Computed values

At the HSE06 level, the complex formed by a Sn-for-Hf substitution and a H interstitial in baddeleyite-type HfO2 (charge 0, spin 1/2, about C1 symmetry, nucleus: Hf with 7 O at 2.06 to 2.23 Å, 3.95 Å from the atom with the most spin) (remark: this charge is never the stable one; the isotropic part lacks core polarization) shows an isotropic hyperfine coupling constant of ¹⁷⁷Hf of 7.07 MHz and a dipolar ¹⁷⁷Hf hyperfine coupling constant T (A∥ = a_iso + 2T) of 0.77 MHz.